Q: What does PBEsol ΔSCF on HSE06 geometries give for a Si atom (bonded to 1 H at 1.71 Å and 4 Si at 2.33 to 2.51 Å; bonded to the added H; 8.1 Å into the Si from the interface) at interstitial H (charge -1; 9.1 Å into the Si from the interface) in a stack of SiO2 on Si(001) (model 2) (remark: atoms' shifts narrowly missed their lab check; one small model of the interface; the frozen core made Si's shifts 12% too large in test molecules)?
A: The defect-induced shift in the Si 2p binding energy of the same atom is -0.42 eV, the initial-state part of the defect-induced Si 2p BE shift (same atom, with vs. without the defect) is -0.43 eV and the final-state (screening) contribution to the Si 2p binding energy shift relative to the same atom in the defect-free structure is 0.01 eV.